[HSE06 ΔSCF on r2SCAN geometries] Ge, point defect O(Ge), at the measured lattice, charge 0, atom: Ge with 1 O at 1.85 Å and 3 Ge at 2.44 to 2.56 Å, 1.9 Å from the defect (remark: such values missed their lab check; one k-point can split like atoms by about 0.3 eV; it made Ge-O's shifts about four times too small): ΔEB(Ge 2p) relative to the perfect crystal = 0.55 eV
[HSE06 ΔSCF on r2SCAN geometries] zinc blende Si0.5Ge0.5, (H(i)–v(Si)) defect complex, an ordered alloy, charge +1, atom: Ge with 1 H at 1.54 Å and 3 Si at 2.39 Å, 1.5 Å from the defect (remark: such values missed their lab check; one k-point can split like atoms by about 0.3 eV): ΔEB(Ge 2p) relative to the perfect crystal = 0.07 eV